PBEsol+DMFT run on Co3AgAl3 in I4mm, on the lattice of Co3AgCu3 finished: long-time d-shell moment in the paramagnet (maximum over sites) = 0.907 Bohr magnetons, maximum instantaneous local moment of a d shell = 1.623 Bohr magnetons, mass enhancement factor = 1.946
PBEsol+DMFT run on A15 V3Au in Pm-3n, +2% uniaxial strain along [110] finished: long-time d-shell moment in the paramagnet (maximum over sites) = 0.555 Bohr magnetons, maximum instantaneous local moment of a d shell = 2.003 Bohr magnetons, mass enhancement factor = 1.533
PBEsol+DMFT run on rhombohedral CdCr2O6V in R3, R3 atomic arrangement with 75% mixed pairs finished: long-time d-shell moment in the paramagnet (maximum over sites) = 2.906 Bohr magnetons, maximum instantaneous local moment of a d shell = 3.057 Bohr magnetons
PBEsol+DMFT run on orthorhombic B4CrMgMn2 in Pmmm finished: long-time d-shell moment in the paramagnet (maximum over sites) = 0.446 Bohr magnetons, maximum instantaneous local moment of a d shell = 1.924 Bohr magnetons, mass enhancement factor = 1.450
PBEsol+DMFT run on orthorhombic La4RhZn3 in Pmm2 finished: long-time d-shell moment in the paramagnet (maximum over sites) = 0.038 Bohr magnetons, maximum instantaneous local moment of a d shell = 1.181 Bohr magnetons, mass enhancement factor = 1.006
PBEsol+DMFT run on CoNi2Hg in P4/mmm, on the lattice of CoNi2Zn finished: long-time d-shell moment in the paramagnet (maximum over sites) = 0.988 Bohr magnetons, maximum instantaneous local moment of a d shell = 1.624 Bohr magnetons, mass enhancement factor = 2.299
PBEsol+DMFT run on rhombohedral PdPt2Sb2 in R-3m finished: long-time d-shell moment in the paramagnet (maximum over sites) = 0.000 Bohr magnetons, maximum instantaneous local moment of a d shell = 0.709 Bohr magnetons, mass enhancement factor = 1.006
PBEsol+DMFT run on ZrV2N in Cmmm, at 15 GPa finished: long-time d-shell moment in the paramagnet (maximum over sites) = 0.213 Bohr magnetons, maximum instantaneous local moment of a d shell = 1.817 Bohr magnetons, mass enhancement factor = 1.231
PBEsol+DMFT run on tetragonal BaMgNi5P2 in P4/mmm, +1% uniaxial deformation along [110] finished: long-time d-shell moment in the paramagnet (maximum over sites) = 0.098 Bohr magnetons, maximum instantaneous local moment of a d shell = 0.973 Bohr magnetons, mass enhancement factor = 1.370
PBEsol+DMFT run on rhombohedral C4Cl3CoO4Si in R3 finished: long-time d-shell moment in the paramagnet (maximum over sites) = 0.024 Bohr magnetons, maximum instantaneous local moment of a d shell = 1.280 Bohr magnetons
PBEsol+DMFT run on rhombohedral Co3FeSc2 in R-3m, biaxial ε∥ = +0.8%, (0001) plane finished: long-time d-shell moment in the paramagnet (maximum over sites) = 1.280 Bohr magnetons, maximum instantaneous local moment of a d shell = 2.096 Bohr magnetons, mass enhancement factor = 2.209
PBEsol+DMFT run on monoclinic NiPd2 in C2/m, at 16 gigapascals finished: long-time d-shell moment in the paramagnet (maximum over sites) = 0.615 Bohr magnetons, maximum instantaneous local moment of a d shell = 1.058 Bohr magnetons, mass enhancement factor = 1.993
PBEsol+DMFT run on HfZrTiNi4As3P in Pm, +1% biaxial strain in the (001) plane finished: long-time d-shell moment in the paramagnet (maximum over sites) = 0.109 Bohr magnetons, maximum instantaneous local moment of a d shell = 1.619 Bohr magnetons, mass enhancement factor = 1.181
PBEsol+DMFT run on tetragonal As4GeVZn2 in I-42m, lattice parameters set to Zn2GeSiAs4 values finished: long-time d-shell moment in the paramagnet (maximum over sites) = 1.196 Bohr magnetons, maximum instantaneous local moment of a d shell = 2.102 Bohr magnetons, mass enhancement factor = 2.516
PBEsol+DMFT run on tetragonal MnS8Ti in P422 finished: long-time d-shell moment in the paramagnet (maximum over sites) = 0.678 Bohr magnetons, maximum instantaneous local moment of a d shell = 1.995 Bohr magnetons, mass enhancement factor = 1.531
PBEsol+DMFT run on monoclinic N5NbTa3 in Cm finished: long-time d-shell moment in the paramagnet (maximum over sites) = 0.038 Bohr magnetons, maximum instantaneous local moment of a d shell = 1.562 Bohr magnetons, mass enhancement factor = 1.024